{"formula": "CsSe3", "sg": "P-1, #2", "xc": "r2SCAN", "volume [Å3/atom]": 36.5}